We ran r2SCAN+rVV10 on tetragonal C10H6Cl6HgN2 in P-4b2, no. 117 and found that its energy above hull (E_hull) is 241 meV/atom, its E_coh per atom is 4.53 eV per atom, its mass per unit volume is 2.55 g/cm^3 and its formation enthalpy with spin-orbit coupling is -0.154 eV per atom.